Crystal & Space group & Case & Method & Result \\
\hline
β-H2CdO2 & - & under biaxial strain of +0.5% in the (0001) plane & MACE-MPA-0+D3(BJ) (machine-learned potential) & strain energy 0.225 meV per atom; mean biaxial stress (tension positive) 0.711 GPa \\
MgZn3S2Se2 & #156 & under an applied pressure of 4 GPa & GGA-PBEsol & cell volume per atom 20.5 Å³/atom \\